crystal; space group; case; method; remark; E_vac − E_CBM [eV]; lab value
Cu₂SiTe₃; Cc; (021) surface, top layer Cu, then Te, Cu, Te and Cu, from the bulk band edges; HSE06; -; 4.45; -
C₄H₈Cl₂NpO₃; C2/c; (111̄) surface, top layer Cl (out of HCl), then H, H (out of HCl) and H, from the bulk band edges; HSE06; -; 5.49; -
monoclinic GaAlO₃; -; (201̄) surface, top layer Ga, then O, from the bulk band edges; HSE06; -; 3.88; -
tetragonal WO₃; P4/ncc; (102) surface, top layer O, then O and W, from the bulk band edges; HSE06; -; 7.54; WO3 (P21/c): electron affinity = 6.4 eV
BaIn₂Se₄; Fddd; (011) surface, top layer 4 Se, then In, from the bulk band edges; r2SCAN+rVV10; -; 3.93; -
CaAlF5; P21/c; (10-4) surface, ending in 2 F over CaAlF, from the bulk band edges; HSE06; -; 0.24; -
Ba₂CuO₃; Immm; (001) surface, top layer BaO, then CuO, from the bulk band edges; r²SCAN; -; 1.10; -
CsSrF3; Pm-3m; (100) surface, ending in SrF2 over CsF, from the bulk band edges; r²SCAN; -; -0.52; -
Zn4(P2S6)3; C2/m; (001) surface, ending in 3 S over 2 S, from the bulk band edges; r2SCAN+rVV10; -; 4.31; -
KNbF₆; P4₂/mcm; (001) surface, top layer half a layer of K, then 2 F, from the bulk band edges; HSE06; -; 2.43; -
rossite (CaV₂O₆·4H₂O); -; (010) surface, top layer H, then O (out of OH), H (out of OH), H and O, from the bulk band edges; HSE06; -; 2.93; -
rhombohedral AgBiSe2; R-3m; (10-11) surface, ending in half a plane of Bi over Se, from the bulk band edges; HSE06; -; 3.67; -
Be2Sn2AsP3; C2; (11-1) surface, ending in P over Sn, from the bulk band edges; HSE06; -; 4.04; -
Zn₂GeAs₄; Pnma; (001) surface, top layer 2 As, then 2 Zn, from the bulk band edges; r²SCAN; -; 4.27; -
B8 BaO; -; (112̄4) surface, top layer BaO, then BaO, from the bulk band edges; HSE06; -; 0.04; BaO (Fm-3m): electron affinity = 1 eV (single crystal, approximate value, optical)
Cu₃Ta₇O₁₉; P6₃/m; (0001) surface, top layer half a layer of O, then O, from the bulk band edges; HSE06; -; 6.19; -
zincblende InAs; F4̄3m; (100) surface, top layer half a layer of In, then As, from the bulk band edges; r2SCAN+rVV10; -; 4.63; InAs (cubic, F-43m): electron affinity = 4.9 eV
KNd₂CuS₄; Cmcm; (001) surface, top layer S, then Nd, from the bulk band edges; HSE06; 4f levels left out; 3.89; -
SrSeO3; P21/m; (10-1) surface, ending in Se over 2 O, from the bulk band edges; r²SCAN; -; 1.96; -
Cs₃Sb₂(NO₃)₃F₆; C2/c; (100) surface, top layer O, then O and CsNF, from the bulk band edges; HSE06; -; 2.35; -
LaZnAsO; R3̄m; (101̄1) surface, top layer Zn, then As and O, from the bulk band edges; HSE06; -; 2.40; -
topaz-type Al₂GeO₄F₂; -; (100) surface, top layer half a layer of O₂F₄, then 2 Al, from the bulk band edges; HSE06; -; 4.84; -
C₆H₃B₃F₉K₃; P1̄; (010) surface, top layer F, then KHF, from the bulk band edges; r2SCAN+rVV10; -; 1.50; -
Ca6HfO8; Fm-3m; (100) surface, ending in O over Ca4O2, from the bulk band edges; HSE06; -; -0.40; -